Simulation summary

According to GGA-PBEsol, orthorhombic ZrNbCrN3 (Imm2) has an atomic volume of 10.3 Å3/atom.
According to GGA-PBEsol, tetragonal Mn2AuGa (P4/mmm) has an atomic volume of 14.5 Å3/atom.